{"formula": "La₂InSn₂", "sg": "P4/mbm", "xc": "DFT (PBE)", "net moment [μB/atom]": 0.00}
{"formula": "ferroelectric alpha-potassium tetrabromozincate", "xc": "HSEsol", "net moment [μB/atom]": 0.00}
{"formula": "TaVMn", "sg": "Imma", "xc": "DFT (r2SCAN)", "net moment [μB/atom]": 0.00}
{"formula": "Lu₅IrPb₄", "sg": "P4/mcc", "xc": "DFT (r2SCAN)", "net moment [μB/atom]": 0.00}